Calculated properties

formula, symmetry, system, theory, remark, result
gas-phase reaction SiH3(nPr) → SiH2 + C3H8, -, -, ωB97M-V//PBE0-D3(BJ), -, "molar enthalpy of reaction, Δ_rH_m, at 298 K 217.8 kJ mol⁻¹; ΔG (298 K, 1 bar) 174 kJ mol⁻¹; ΔG (500 K, 1 bar) 143 kJ mol⁻¹; ΔG (700 K, 1 bar) 114 kJ mol⁻¹"
gaseous GeCl2(NEtMe), -, name: dichloro(ethylmethylamido)germanium, ωB97M-V without VV10//ωB97X-D3(BJ), -, magnitude of the dipole moment 3.66 D
gas-phase abstraction Pt(CH3)2(cod) + CH3 → Pt(cyclo[CH2CH2CHCHCH2CHCHCH])(CH3)2 + CH4, -, "cod: 1,5-cyclooctadiene", r²SCAN-D4//ωB97X-D3(BJ), the same calculation in ωB97M-V missed its lab check on activation energies, H(TS) − H(separated reactants) at 298 K on the doublet (S = 1/2) surface 15.1 kJ mol⁻¹
reaction MoO2FCl(g) + e⁻ → MoOFCl⁺(g) + O⁻(g) + e⁻, -, -, PBE0-D3(BJ)//ωB97X-D3(BJ), not checked against measurements, thermochemical threshold at 0 K 14.00 eV
substitutional Sn on the Ni site at the Σ3 (112)[1-10] symmetric tilt grain boundary of CsCl-type NiAl, -, "substituting for Ni 1.3 Å from the boundary plane, one solute atom per 0.80 nm²", r2SCAN, not checked against measurements, "solute segregation energy, referenced to a substitutional site in bulk NiAl (negative values favour segregation) -0.76 eV"
cyclo[CCCH(O)CHCHCH] adsorbed on Ir(211), -, -, rev-vdW-DF2, this method missed its lab check, "energy of formation from H2O(g), CH4(g) and H2(g) 5.98 eV"
oxygen interstitial in a-InGaZnO4, -, "charge 0, as a peroxide ion, with O bonded to Ga at 1.94 Å, In at 2.21 Å, and O bonded to In at 2.10 Å, Zn at 2.17 Å", r2SCAN, a learned potential made the glass, O–O bond length 1.474 Å; highest harmonic frequency from a partial Hessian of the defect atoms only 900 cm⁻¹; average partial charge of that oxygen from Bader analysis -0.70 e
β-Si3N4, -, "Zr-for-Si substitution (ZrSi), charge -1, spin 1/2, about Cs symmetry, nucleus: Zr with 5 N at 2.02 to 2.70 Å, part of the defect and with the most spin", r²SCAN on HSE06 geometries, not checked against measurements, ⁹¹Zr quadrupole coupling constant CQ -40.9 MHz
gas-phase dissociative electron attachment e⁻ + Pd(allyl)H → PdH + allyl⁻, -, -, r²SCAN-D4//ωB97X-D3(BJ), not checked against measurements, thermochemical threshold at 0 K 1.87 eV
gas-phase reaction Si(CH3)3(NHSi(CH3)3) + HOSiH2OSiH2OH → Si(CH3)3(OSiH2OSiH2OH) + Si(CH3)3(NH2), -, second reactant: a molecular model of a pair of neighbouring silanols; surface modeled: silica, PW6B95-D3(BJ)//ωB97X-D3(BJ), not checked against measurements, H(products) − H(reactants) at 298 K -58.9 kJ mol⁻¹
solid SnF4, I4/mmm, etch reaction SnF4(s) + 2 PMe3(g) → SnF4(PMe3)2(g), HSE06-D3(BJ)//r²SCAN+rVV10, only r2SCAN+rVV10 has a lab check's verdict, overall reaction energy per atom removed -0.85 eV
"amorphous multicomponent oxide with In, Ga and Zn cations in a mole ratio of 3:1:2", -, "O atom (of a hydroxyl; neighbours Zn at 1.94 Å (which has 4 O), In at 2.13 Å (6 O), In at 2.31 Å (5 O); H at 1.046 Å; 1.05 Å from the defect) at interstitial H (charge +1; as a hydroxyl; nearest metals Zn at 2.3 Å, Zn at 2.4 Å, In at 2.6 Å, In at 2.6 Å and In at 2.8 Å)", LAK ΔSCF on r²SCAN geometries, "a learned potential made the glass; without the cell's charged background, about 0.2 eV higher per unit of positive charge", O 1s BE shift vs. mean O BE of the defect-free film 1.31 eV